Simulation summary

cubic TiW(110) [bcc (110)] deposited on cubic InSb(110) was studied in r²SCAN+rVV10 (remark: this method failed a lab check: work of separation), where its work of separation equals 2.48 J/m².
Within r²SCAN+rVV10, trigonal Ag2F(10-10) deposited on L21 Co2FeAl(100) is found to have a work of separation of 2.80 J/m², a shortest distance across of 1.81 Å and a contact potential of 1.11 eV.
Within r²SCAN+rVV10, tetragonal BaTe2(112) deposited on cubic BaTe(100) is found to have a work of separation of 0.482 J/m², a shortest distance across of 3.40 Å and an interface dipole of 0.306 eV.
Within r²SCAN+rVV10, rhombohedral RbLaSe2(10-14) deposited on tetragonal LaOF(001) is found to have a work of separation of 0.833 J/m², a shortest distance across of 2.38 Å and an interface dipole of -1.16 eV.
tetragonal TiAl3(001) deposited on cubic CdS(100) was studied in r²SCAN+rVV10 (remark: this method failed a lab check: work of separation), where its work of separation equals 2.25 J/m².
fcc Ag(111) deposited on rhombohedral RhF3(0001), coincidence cell 2 was studied in r²SCAN+rVV10 (remark: this method failed a lab check: work of separation), where its work of separation equals 1.48 J/m².
cubic NbRuSb(110) deposited on cubic GeTe(110) was studied in r²SCAN+rVV10, where its work of separation equals 2.02 J/m², its shortest distance across equals 2.53 Å and its interface dipole equals -0.322 eV.
Within r²SCAN+rVV10, cubic GaAs(110) deposited on monoclinic La2Si2O7(011) is found to have a work of separation of 0.634 J/m², a shortest distance across of 1.94 Å and an interface dipole of 2.36 eV.
P21/c Ba2TiO4(010) on P63/mmc MoTe2(0001) was studied in r²SCAN+rVV10, where its work of separation equals 0.290 J/m², its shortest distance across equals 3.16 Å and its interface dipole equals -0.588 eV.
Pm-3n Mo3Si(110) on Pnma Ca3SiO(100) was studied in r²SCAN+rVV10 (remark: this method failed a lab check: work of separation), where its work of separation equals 2.28 J/m².
Fd-3m TiW(100) [bcc (100)] on P213 RhSi(100) was studied in r²SCAN+rVV10, where its work of separation equals 4.21 J/m², its shortest distance across equals 2.45 Å and its contact potential equals -0.897 eV.
tetragonal CdZnTe2(100) [zincblende (110)] deposited on hexagonal CdS(10-10) was studied in r²SCAN+rVV10, where its work of separation equals 0.319 J/m², its shortest distance across equals 2.58 Å and its interface dipole equals -0.489 eV.